Simulation summary

PBE run on AlSb [Cmc21], neutral Sb vacancy, under +1.2% of biaxial strain in the (11-20) plane, 32-atom cell finished: calculated largest energy gap near the Fermi level = 0.410 eV, calculated gap between the highest occupied and lowest unoccupied levels = 0.024 eV; vs experiment: undoped AlSb (sphalerite, F-43m): band gap = 1.6 eV (298 K)
PBE run on LaCo2Ge2 [I4/mmm], (101) surface, 3.8 Å film finished: electronic density of states near the Fermi level (within about 0.2 eV) = 0.472 states/eV per atom
LDA run on Janus SnSSe [No. 156], 2D form, 1 ML (remark: doubtful) finished: ionisation energy = 6.16 eV
r2SCAN run on Sn6MgZnO8, 2D form (remark: doubtful) finished: ionisation energy = 5.10 eV
PBEsol run on Si2CGe [No. 186], neutral Ge_C center, simulation box of 32 atoms (remark: doubtful) finished: electronic density of states near the Fermi level (within about 0.4 eV) = 0.197 states/eV per atom
MACE-MPA-0 (machine-learned potential) run on LiTi2O4 (010) surface [No. 44], 4.0 Å thick layer finished: surface energy σ = 0.45 J m⁻²
r2SCAN run on MgZn2O3 [Imm2] finished: ΔHf = -2.03 eV/atom
PBE run on Hf3CN2 (100) surface [No. 12], 14.6 Å thick layer finished: nearest-neighbor distance averaged over all atoms = 2.223 Å, geometric slab thickness excluding atomic radii = 12.84 Å, minimum interatomic distance = 2.160 Å